Computed values

[r²SCAN] α-aluminum(III) oxide (space group R3̄c, rhombohedral), chromium interstitial (Crᵢ) (remark: a lower state may be missing; the guest may have taken a host atom's site): no. of unpaired e⁻ (charge +4) = 2, no. of unpaired e⁻ (charge +3) = 3, local magnetic moment on the Cr atom in charge state +4, within its PAW sphere = 1.87 μ_B, local magnetic moment on the Cr atom in charge state +3, within its PAW sphere = 2.62 μ_B
[r²SCAN] ordered Sc₀.₁₂₅Al₀.₈₇₅N (space group Cm, monoclinic), yttrium on the scandium site (Y(Sc)), ordered phase of the alloy: no. of unpaired e⁻ (charge +1) = 1, no. of unpaired e⁻ (charge 0) = 0.0